1. LiAlSi2N4 in Pc: r2SCAN cell volume per atom 9.7 A^3/atom
2. NiPtSe₂Br₂ in P3̄m1, #164, (011̄4)-oriented surface: r²SCAN+rVV10 γ_surf 0.56 J/m^2
3. BaSiAt in I4̄, #82: r2SCAN formation energy from the elements -1.09 eV per atom
4. NdO(OH) in P2₁, #4: r²SCAN+rVV10 formation energy from the elements -2.79 eV per atom
5. LiCuTe in F4̄3m, #216: HSE06 calculated smallest direct gap 2.09 eV
6. BeGaB in F4̄3m, #216: r2SCAN shear modulus G 116 GPa, modulus of elasticity in tension 275 GPa
7. Zn2Ge2AsP3 in C2: r2SCAN highest principal lattice thermal conductivity (LTC) at room temperature from an r2SCAN phonon BTE calculation 30.85 W/(m·K)
8. MnRhO₄ in I4₁md, #109: r²SCAN+U cell volume per atom 9.9 A^3/atom